Formula & Symmetry & Case & Theory & Remark & Result \\
\hline
CaMgLa$_{4}$Se$_{3}$S$_{3}$ & No. 10 & - & PET-OMat-S (machine-learned potential) & - & shear modulus (Hill average) 31.02 GPa; Young's modulus (Hill average) 80.06 GPa; highest zone-centre vibration of the computed cell 269.2 cm⁻¹; energy of mixing from CaMgLa4S6 and CaMgLa4Se6 in the P2/m structure 24.32 meV/atom; Poisson's ratio (Hill average) 0.290; longitudinal speed of sound in a polycrystal 4.511 km/s \\
CdSn$_{4}$Se$_{5}$(001) slab & No. 139 & 14.7 Å slab & DFT-r2SCAN & - & density of states within about 0.2 eV of the Fermi level 0.110 states/eV per atom \\
paramontroseite VO$_{2}$ & - & - & DFT (LDA) & - & density of states within about 0.4 eV of the Fermi level 0.534 states/eV per atom; spin polarisation near the Fermi level 84.60 %; largest spin moment on one atom 1.118 μB \\
CoSn4 & Ccce & - & MACE-MPA-0 (machine-learned potential) & - & energy of formation -0.05 eV per atom \\
SrZnBiSb(100) slab & No. 139 & 11.2 Å slab & DFT-PBEsol & doubtful: the cell's symmetry or starting geometry may have kept it from a lower structure & surface energy 0.66 J/m² \\
Zr$_{3}$Ti$_{2}$NbN$_{6}$ & No. 156 & Sb dopant on a Nb site (Sb$_\text{Nb}$), sublattice concentration 1/4 & DFT-r2SCAN & - & substitution energy 6.13 eV \\
MgGa$_{2}$Te$_{4}$ & No. 166 & nanosheet, 2-layer slab & r²SCAN+D3(BJ) & - & electron affinity 4.24 eV \\
HfWNiSi$_{3}$ & No. 6 & - & DFT-PBEsol & - & density of states within about 0.4 eV of the Fermi level 0.430 states/eV per atom \\